DFT results

The point defect H_i in ferroelectric orthorhombic hafnium oxide (lowest formation energy configuration for each q) was studied in hybrid DFT (HSE06) (remark: not checked against measurements), where its relaxation volume (charge +1, Fermi level at the valence band top) equals 1.8 Å³, its relaxation volume (charge +1, Fermi level at the conduction band bottom) equals 3.2 Å³, its slope of the formation energy with tensile biaxial strain in the (001) plane (charge +1, Fermi level at the valence band top) equals -29 meV/% and its slope of the formation energy with tensile strain under uniaxial stress along [100] (charge +1, Fermi level at the valence band top) equals -32 meV/%.

Within DFT (r2SCAN), Al on La's site next to F on O's site in hexagonal La2O3 in P-3m1 (in its lowest form at each charge) (remark: not checked against measurements) is found to have a relaxation volume (charge 0) of -2.7 Å³.